B2GP-PLYP-D3(BJ)//ωB97X-D3(BJ) predicts that the gas-phase dissociation Sb(NHMe)3 → Sb(NHMe)2 + NHMe (remark: not checked against measurements) has a D_0 of 2.61 eV.

ωB97M-V//ωB97X-D3(BJ) predicts that the gas-phase dissociation CrO2H(NMe2) → CrO2H + NMe2 (remark: not checked against measurements; unsure, as CCSD(T) disagrees; the double hybrid and the other functionals disagree) has a D_0 of 3.07 eV.